Simulation summary

Fe on Ga's site next to Mg on Ga's site in beta-Ga2O3 in C2/m (charge 0, spin 2, on the Ga site with 6 O at a mean 2.00 Å and the Ga site with 6 O at a mean 2.00 Å, about C1 symmetry, nucleus: Ga with 6 O at 1.92 to 2.11 Å, 3.06 Å from the atom with the most spin) was studied in PBEsol on HSE06 geometries, where its quadrupole coupling eQVzz/h of ⁶⁹Ga equals 13.3 MHz and its net spin on the atom (in its Voronoi cell) equals 0.004 electrons.

Within DD-PBE0 on HSE06 geometries, interstitial Rh in GaN (charge +2, spin 1/2, about Cs symmetry, nucleus: Ga with 4 N at 1.94 Å, 4.19 Å from the atom with the most spin) is found to have a quadrupole coupling eQVzz/h of ⁶⁹Ga of 11.9 MHz and a net spin on the atom (in its Voronoi cell) of 0.025 electrons.